At the DFT-r2SCAN level, Pt2Co5 [No. 12] shows a net magnetic moment μ of 1.47 Bohr magnetons per atom.
According to DFT-PBEsol, the (11-20) surface of CsCrTe2 [R-3m] (4.1 Å film) has a net magnetic moment μ of 0.75 Bohr magnetons per atom.